First-principles data

| Formula | Space group | Theory | Remark | Formation energy referenced to the Cmcm phases of SrYCuSeTe₂ and SrYCuSTe₂ [meV atom⁻¹] |
|---|---|---|---|---|
| Sr₂Y₂Cu₂SeSTe₄ | #38 | rSCAN | doubtful: it includes the strain energy of another functional's geometry | 0.544 |